Task: estimate the r²SCAN molecular dynamics result for a PKA on the Sb sublattice of Sb2Te3 (antimony tritelluride) (tetradymite structure, PKA bonded to 6 Te, 140-atom supercell at 0 K, r2SCAN+rVV10 lattice, recoil about 3° off a bond axis, pointing toward that neighbour, 3° from the nearest bond direction, 54° from the c axis, impact parameter 0.1 Å with the Te atom 3.0 Å ahead, single trajectory at 14.3 eV recoil energy).
Answer: residual Sb vacancy count 0.00, residual Te vacancy count 1, total number of atoms left in interstitial, off-lattice or antisite positions 2, like-atom replacement count 0.00 and final PKA displacement 0.5 Å